PBEsol predicts that AgLaMg4 in P4/mmm, tetragonal (remark: doubtful) has a DOS near EF (about ±0.2 eV) of 0.566 states/eV per atom.

r2SCAN gives Pb3CdSe4 in Pm-3m, cubic a DOS near EF (about ±0.4 eV) of 0.116 states/eV per atom and a highest zone-center phonon frequency of the computed cell of 97.43 cm-1.

PBEsol predicts that CoV in Cmmm, orthorhombic (remark: without LO-TO splitting) has a maximum zone-center phonon frequency (no LO-TO splitting) of 294 cm-1.

rev-vdW-DF2 gives InAu3Sb2 in I4/mmm, tetragonal a DOS near EF (about ±0.2 eV) of 0.465 states/eV per atom.

PBEsol gives B2CS in I-42d, tetragonal (remark: doubtful) a low-frequency dielectric constant of 9.

N12-SX predicts that SnRhV in F-43m, cubic has a calculated direct gap Eg,dir of 1.694 eV.

HSE06 predicts that Zn5MgS3Se3 in P3m1, trigonal has an enthalpy of formation of -1.0 eV per atom.

PBEsol gives SrYZn2Ga2 in P-3m1 a V/N of 22 A^3/atom.

LDA predicts that ZnAu in Pmma, orthorhombic has a DOS near EF (about ±0.4 eV) of 0.233 states/eV per atom.

PET-OMAD-S (machine-learned potential) gives In2Ga2AlAs5 in R3m an elastic stiffness constant C44 of 25.61 GPa, a νH of 0.285, a Vickers hardness (empirical model) of 4.458 GPa, a vL (polycrystal) of 4.376 km s⁻¹, a transverse sound velocity vt of the polycrystalline aggregate of 2.399 km s⁻¹ and a Debye temperature from elastic wave velocities of 272.5 K.

r2SCAN+D3(BJ) gives Ca3Sc2O6 in I4/mmm (on the lattice of Ca3Al2O6) (remark: without LO-TO splitting) a maximum zone-center phonon frequency (no LO-TO splitting) of 854 cm-1.

WC predicts that Y6Si3Te2S in C2/m, monoclinic has a calculated band-gap energy of 0.0 eV.